Computed values

Tl2CdThSe4 (P2/m) by r2SCAN -> modulus of volume elasticity 40 GPa, shear modulus μ 18 GPa, E 46 GPa
S4Sc2Sr (#10) by r2SCAN -> bulk modulus B 57 GPa